Calculated properties

- YRuPdSi₂ in I4̄m2: r²SCAN electrons per atom (filled shells, Si 3p) 2.8, band centre from the Fermi level (filled shells, Si 3p) -3.94 eV
- LaY₂Au in Pnma: r²SCAN electrons per atom (filled shells, Au 5d) 9.5, band centre from the Fermi level (filled shells, Au 5d) -5.24 eV
- Cu2NiTaO6 in P1: r2SCAN+U electrons per atom (filled shells, Cu 3d) 9.1, band centre from the valence band top (filled shells, Cu 3d) -4.11 eV, electrons per atom (filled shells, Ni 3d) 8.2, band centre from the valence band top (filled shells, Ni 3d) -2.78 eV, electrons per atom (filled shells, Ta 5d) 2.3, band centre from the valence band top (filled shells, Ta 5d) -4.43 eV
- C6H6AgN3O5 in P-1: r2SCAN+rVV10 electrons per atom (filled shells, N 2p) 2.9, band centre from the valence band top (filled shells, N 2p) -6.85 eV, electrons per atom (filled shells, H 1s) 0.5, band centre from the valence band top (filled shells, H 1s) -7.14 eV
- Sc2PdCu in Fm-3m: r²SCAN electrons per atom (filled shells, Sc 3d) 1.8, band centre from the Fermi level (filled shells, Sc 3d) -2.14 eV, electrons per atom (filled shells, Pd 4d) 9.3, band centre from the Fermi level (filled shells, Pd 4d) -3.77 eV, electrons per atom (filled shells, Cu 3d) 9.7, band centre from the Fermi level (filled shells, Cu 3d) -3.28 eV
- BaHfCuAs₃ in Cmcm: r²SCAN electrons per atom (filled shells, Ba 5p) 6.0, band centre from the Fermi level (filled shells, Ba 5p) -13.70 eV, electrons per atom (filled shells, Hf 5d) 2.8, electrons per atom (filled shells, Cu 3d) 9.7, band centre from the Fermi level (filled shells, Cu 3d) -3.36 eV, electrons per atom (filled shells, As 4s) 1.7
- La₅Sn₃P in P6₃/mcm: r²SCAN electrons per atom (filled shells, Sn 5p) 3.1, band centre from the Fermi level (filled shells, Sn 5p) -1.30 eV, electrons per atom (filled shells, P 3p) 3.7, band centre from the Fermi level (filled shells, P 3p) -2.41 eV
- Ti₆InC in R3̄: r²SCAN electrons per atom (filled shells, Ti 3d) 2.9, band centre from the Fermi level (filled shells, Ti 3d) -1.37 eV, electrons per atom (filled shells, In 5s) 1.2, band centre from the Fermi level (filled shells, In 5s) -6.38 eV, electrons per atom (filled shells, In 5p) 2.9, band centre from the Fermi level (filled shells, In 5p) -2.37 eV
- Ca₃Pb(CO₃)₄ in R32: r²SCAN electrons per atom (filled shells, Pb 6s) 1.9, band centre from the valence band top (filled shells, Pb 6s) -5.44 eV, electrons per atom (filled shells, Pb 6p) 0.8, band centre from the valence band top (filled shells, Pb 6p) -3.90 eV, electrons per atom (filled shells, C 2p) 1.4, band centre from the valence band top (filled shells, C 2p) -6.06 eV
- BaAl₂Ge₂O₈ feldspar: r²SCAN electrons per atom (filled shells, Ba 5p) 5.9, band centre from the valence band top (filled shells, Ba 5p) -9.94 eV, electrons per atom (filled shells, Al 3p) 0.7, band centre from the valence band top (filled shells, Al 3p) -2.76 eV, electrons per atom (filled shells, Ge 4s) 0.5, band centre from the valence band top (filled shells, Ge 4s) -6.78 eV
- Sc₃Pt₄Ga₄ in Immm: r²SCAN electrons per atom (filled shells, Ga 4p) 2.3, band centre from the Fermi level (filled shells, Ga 4p) -3.66 eV
- Ta₂VPt₃ in Pmma: r²SCAN electrons per atom (filled shells, Ta 5d) 4.0, band centre from the Fermi level (filled shells, Ta 5d) -2.91 eV, electrons per atom (filled shells, V 3d) 3.8, band centre from the Fermi level (filled shells, V 3d) -1.81 eV, electrons per atom (filled shells, Pt 5d) 8.8, band centre from the Fermi level (filled shells, Pt 5d) -4.33 eV